Calculated properties

A (010)-oriented surface of TiPbO₃ in C2/m (7.6 Å thick) was studied in r²SCAN, where its ionization potential equals 5.3 eV. When TiPbO3 (P4mm) is measured, the ionisation energy is 6.9 eV (valence band maximum relative to vacuum).

The (100) surface of In3Al2P5 in C2 (13.5 Å film) was studied in r²SCAN, where its ionization potential equals 4.8 eV.

A (010)-oriented surface of TiZnN₂ in Pna2₁ (6.5 Å thick) was studied in LDA, where its ionization potential equals 4.7 eV.

Within r²SCAN, a (100)-oriented surface of Ga₂BAs₂Sb in Imm2 (9.7 Å thick) is found to have an ionization potential of 5.3 eV.

Within r2SCAN+rVV10, an ultrathin sheet of N₂SI₂ in P2₁/c (number of layers: 1) is found to have an ionization potential of 5.7 eV.

Within LAK, a (110)-oriented surface of CdSrRaSb₂ in Cmc2₁ (9.4 Å thick) is found to have an ionization potential of 3.1 eV.

An ultrathin sheet of TiHfS₂Se₂ in Pm (2-layer) was studied in PBEsol, where its ionization potential equals 5.6 eV.

A (100)-oriented surface of SrO₂ in Immm (6.3 Å thick) was studied in r2SCAN+D3(BJ)-ATM, where its ionization potential equals 3.2 eV.